According to WC, BaSrZr2O6 in Fm-3m, no. 225 has a volume of 14.4 Å³ per atom.